Computed values

Formula & Symmetry & Functional & Remark & E$_{f}$ [eV/atom] & measured \\
\hline
orthorhombic H$_{2}$Br$_{3}$ & Fdd2 & rVV10 & doubtful & -0.14 & - \\
Mg3Hf2Ru & P4/mmm & DFT-PBEsol & - & -0.14 & - \\
hexagonal CdZrAg & P6$_{3}$/mmc & LAK & - & 0.02 & - \\
cubic Ni$_{2}$Si & Fm$\bar{3}$m & DFT-PBEsol & - & -0.43 & Ni2Si (Pnma): formation enthalpy = -0.486 eV/atom (298 K) \\
tetragonal NiAgIn$_{4}$ & P4/mmm & DFT-PBEsol & - & -0.09 & - \\
Y3LuB4 & Cm & r2SCAN+D3(BJ) & - & -0.48 & - \\
tetragonal Ta$_{3}$In & P4/mmm & PET-MAD-S 1.6 (machine-learned potential) & - & 0.03 & - \\
MgTiRhGa & F-43m & DFT-HSE06 & - & -0.64 & - \\
trigonal InSiTe$_{3}$ & P$\bar{3}$1m & vdW-DF-cx & - & -0.21 & - \\
trigonal TaMn$_{3}$Ge$_{2}$C$_{2}$ & P3m1 & BEEF-vdW & - & -0.16 & - \\
trigonal CsKCdS$_{2}$ & P3m1 & DFT-r2SCAN & - & -0.97 & - \\
hexagonal Ti$_{2}$CP & P6$_{3}$/mmc & LAK & - & -1.05 & - \\
tetragonal TaGeSi & I4mm & DFT-r2SCAN & - & -0.24 & - \\
Pb4CdS5 & I4/m & PET-OMat-S (machine-learned potential) & - & -0.53 & - \\
SrPbFeBiO6 & F-43m & OFR2 & not the ground state & -1.54 & - \\
tetragonal Au$_{4}$Al$_{3}$ & I4/mmm & DFT-r2SCAN & - & -0.36 & - \\
tetragonal Y$_{6}$InAgZn$_{4}$ & I4/mmm & DFT (LDA) & doubtful: it includes the strain energy of another functional's geometry & -0.37 & - \\
Au2In & Fd-3m & DFT-PBEsol & - & -0.05 & - \\
orthorhombic TaNbCN & Pmm2 & PET-OMat-S (machine-learned potential) & - & -0.75 & - \\
LiAgIn2SeS3 & P1 & DFT (LDA) & doubtful: it includes the strain energy of another functional's geometry & -0.70 & - \\
tetragonal NaCu$_{2}$AsTe$_{4}$ & I$\bar{4}$2m & DFT-PBEsol & - & -0.09 & - \\
rhombohedral TiZrC & R$\bar{3}$m & SG4 & - & -0.65 & - \\
K2CdSnS4 & C2 & SG4 & doubtful: it includes the strain energy of another functional's geometry & -0.80 & - \\
hexagonal Ru$_{5}$Al & P$\bar{6}$m2 & DFT-HSE06 & doubtful: it includes the strain energy of another functional's geometry & -0.14 & - \\
rhombohedral Cs$_{4}$BeP$_{2}$ & R$\bar{3}$m & DFT (LDA) & - & -0.42 & - \\
CaLa2ZrO6 & R3 & MACE-MPA-0+D3(BJ) (machine-learned potential) & - & -3.58 & - \\
antifluorite Ca$_{2}$Sn & - & DFT-r2SCAN & - & -0.75 & - \\
cubic CoSbTe & P2$_{1}$3 & DFT-r2SCAN & - & -0.15 & - \\
tetragonal LaPtGe$_{2}$Al & I4mm & r2SCAN+SOC & - & -0.85 & - \\
tetragonal KNa$_{4}$CuO$_{2}$Se & P4/mmm & DFT-PBEsol & - & -1.11 & - \\
cubic Y$_{6}$Al$_{2}$C & Fm$\bar{3}$m & LAK & - & -0.38 & - \\
trigonal PbCdSnS$_{3}$ & P3m1 & MS2 & - & -0.47 & - \\